DFT-PBEsol gives tetragonal B3As2Sb (I-4m2) (+2% biaxial strain in the (001) plane) a strain-induced change in total energy of 9.571 meV/atom and a half-trace of the in-plane stress tensor (compression negative) of 5.002 GPa.